Computed values

Formula & Space group & System & Functional & Remark & Result \\
\hline
NiCoMo2 & I4/mmm & - & DFT-PBEsol & - & average DOS within approximately ±0.4 eV of the Fermi level 0.926 states/eV per atom; DOS spin polarization near E_F 5.50 %; maximum local spin moment 0.515 Bohr magnetons \\
Si7C3Ge4 & P1 & bismuth atom occupying a silicon lattice site (site 6 of 7), 1 out of 14 & mBEEF & - & average DOS within approximately ±0.4 eV of the Fermi level 0.094 states/eV per atom \\
LaMn2Al2C & P4/mmm & neutral Al interstitial, 24-atom cell & DFT-HSE06 & doubtful: the result may owe much to the strain of another method's geometry & average DOS within approximately ±0.4 eV of the Fermi level 0.315 states/eV per atom; DOS spin polarization near E_F 8.32 %; M_tot per cell 19.51 Bohr magnetons; maximum local spin moment 2.963 Bohr magnetons \\
Mn5Si3-type pentatitanium trisilicide & - & - & DFT-PBEsol & - & average DOS within approximately ±0.4 eV of the Fermi level 0.697 states/eV per atom \\